DFT results

| Formula | System | Functional | Remark | Result |
|---|---|---|---|---|
| amorphous HfO₂ film surface with an areal OH density of 6.7/nm² | reaction O-H* + ZnEt2 → O-ZnEt* + C2H6 (ZnEt2 = diethylzinc), supercell area 1.19 nm², p_gas = 10 Pa | transition-state theory on rev-vdW-DF2//r²SCAN+rVV10 | this method missed its lab check on sticking probabilities; one patch of a glass that a learned potential made | log10 of the net rate per site in s⁻¹, ignoring competing reactions (150 °C) 1.4; log10 of the net rate per site in s⁻¹, ignoring competing reactions (250 °C) 0.9; log10 of the net rate per site in s⁻¹, ignoring competing reactions (350 °C) 0.6; log10 of the net rate per site in s⁻¹, ignoring competing reactions (450 °C) 0.4 |
| clean TiN(100) | reaction Mo(CO)6 → Mo(CO)5* + CO* at a full inhibitor layer of 2,2,6,6-tetramethyl-3,5-heptanedione (enol) (bound by Hthd → C11H19O2* + ½ H2; 1.7 per nm²), supercell area 1.78 nm², p_gas = 10 Pa | transition-state theory on r²SCAN+rVV10 | not checked against measurements; an unconfirmed saddle; with estimated vibrations | log10 of the reverse rate constant in s⁻¹ (250 °C) 10.6 |